| formula | space group | functional | result |
|---|---|---|---|
| Ca2Fr3I2Br5 | I4/mmm | r²SCAN+rVV10 | effective mass of holes in the a–b plane 2.3 m0; hole effective mass along the c axis 18 m0 |
| Ni5Y2Si4 | Fmmm | r2SCAN | absorption cross section per particle volume (C_abs/V) for a small sphere immersed in water, 400 to 700 nm 18 μm²/μm³; absorption cross section per particle volume (C_abs/V) for a small sphere immersed in water, 700 to 1350 nm 8.4 μm²/μm³ |
| Co4PdPt4 | I4/mmm | r2SCAN | bandwidth of hyperbolic dispersion 0.00 eV; average interband ε₂ between 800 and 2500 nm 70 |
| CuNi4Y | P-6m2 | r2SCAN | μ_0M_s 0.18 T; spin polarization at the Fermi level -53 % |
| Co4Y2Ge3P | P4mm | r2SCAN | average net Bader charge per Y atom 1.73 e; average net Bader charge per Co atom -0.24 e; average net Bader charge per Ge atom -0.52 e; average net Bader charge per P atom -0.93 e |
| CrMg2BaN4 | Pmn21 | r2SCAN | bulk-to-shear modulus ratio 2.39; vl 6.16 km s⁻¹; speed of sound (transverse waves) 3.19 km s⁻¹; vm 3.57 km s⁻¹; T_Debye 439 K; minimum lattice thermal conductivity 1.2 W/m·K |
| ScY5S6 | C2/m | r2SCAN | average net Bader charge per Y atom 1.73 e; average net Bader charge per Sc atom 1.62 e; average net Bader charge per S atom -1.71 e |
| CuYSeS | P3m1 | r2SCAN | average net Bader charge per Y atom 1.97 e; average net Bader charge per Cu atom 0.44 e; average net Bader charge per Se atom -1.13 e; average net Bader charge per S atom -1.28 e |
| Tl3CsCl4 | Cmmm | r²SCAN shifted to the HSE06 gap+SOC | direct absorption onset at α = 1 μm⁻¹ 3.35 eV; theoretical energy difference ΔE (absorption onset minus band gap) 0.04 eV; direct absorption onset at α = 10 μm⁻¹ 4.12 eV; α_dir(589 nm) 0.00 per μm; photovoltaic efficiency limit of a 0.5 μm film from direct optical transitions 1.9 % |
| CoCaLiH6 | F-43m | r2SCAN | heat of formation -0.49 eV atom⁻¹ |
| CaLaPdAu | Amm2 | r2SCAN | bandwidth of hyperbolic dispersion 0.00 eV; average interband ε₂ between 800 and 2500 nm 30 |
| U2N2Se | P-3m1 | r2SCAN | D_calc 10.8 g cm⁻³ |